DFT results

Within PBE+D3(BJ), NbW₃Se₈ (Pmm2, no. 25) (uniaxial ε_[100] = +3.6%, ε⊥ = 0) is found to have an average DOS within approximately ±0.4 eV of the Fermi level of 0.259 states/eV per atom, an elastic strain energy of 13.65 meV per atom and a longitudinal stress in uniaxial tension (+) or compression (−) of 5.871 GPa. alpha-tungsten diphosphide (under uniaxial strain of +1.5% in the [010] direction) was studied in PET-MAD-S 1.6 (machine-learned potential), where its elastic strain energy equals 2.373 meV per atom and its longitudinal stress in uniaxial tension (+) or compression (−) equals 3.267 GPa.